compound, space group, method, energy gain of noncollinear order over the lowest collinear state [meV per magnetic atom], non-collinear energy gain ΔE at fixed cell and atomic positions [meV per magnetic atom], noncoplanar energy gain ΔE vs. the lowest collinear or coplanar spin arrangement [meV per magnetic atom], energy gain of the lowest magnetic state found (collinear or noncollinear) over the trial's own order [meV per magnetic atom], net magnetization per magnetic atom after relaxation of the spin directions [Bohr magnetons], magnetisation with non-collinear order allowed [T]
hexagonal MnNiGe, P63/mmc, r²SCAN, 0.0, 0.0, 0.0, 0.0, 0.00, 0.00